Calculated properties

Zr₃Si₃N₈ in R3, no. 146 by AM05 -> average electron effective mass 1.06 mₑ
HfGeO4 in I41/a, +3% biaxial strain in the (001) plane, other dimensions held by rev-vdW-DF2 (remark: doubtful) -> average electron effective mass 0.76 mₑ
PbZnSeTe in P3m1, no. 156 by DFT (PBEsol) -> average electron effective mass 0.35 mₑ
Os₄GeSi₃ in R3, no. 146 by DFT (PBEsol) -> average electron effective mass 1.70 mₑ
Cu₃In₂AlO₆ in C2/m, no. 12 by TPSS -> average electron effective mass 0.50 mₑ
cubic RuO₄, at 0.5 GPa by rev-vdW-DF2 -> average electron effective mass 2.28 mₑ
SnGeC14 in P-42m by DFT (PBE) (remark: doubtful) -> average electron effective mass 0.46 mₑ
hexagonal La₂O₂S, -1.2% biaxial strain in the (10-10) plane by DFT (PBEsol) (remark: doubtful) -> average electron effective mass 0.93 mₑ
Cs₂PbGeI₆ in Fm3̄m, no. 225, +3% biaxial strain in the (001) plane, other dimensions held by vdW-DF-cx -> average electron effective mass 0.13 mₑ
Li₂TaNbO₆ in R3̄, no. 148 by DFT (PBEsol) -> average electron effective mass 0.61 mₑ
Al₃PAs₂ in P3m1, no. 156, on the lattice of Ga3PAs2 by PBE+D3 -> average electron effective mass 0.33 mₑ
Al₄PAs₃ in Pc, no. 7, on the lattice of Ga4PAs3 by DFT (PBEsol) (remark: doubtful) -> average electron effective mass 0.31 mₑ
Ba₃Ti₂SnO₉ in Pmm2, no. 25 by DFT (PBE) -> average electron effective mass 1.54 mₑ
Na₂GeO₃ in Cmc2₁, no. 36 by r2SCAN meta-GGA -> average electron effective mass 0.43 mₑ
La₂ScAlO₆ in I4/m, no. 87 by DFT (PBE) -> average electron effective mass 0.68 mₑ
KCuH₂Te₂ in Pm, no. 6 by LDA+U -> average electron effective mass 0.25 mₑ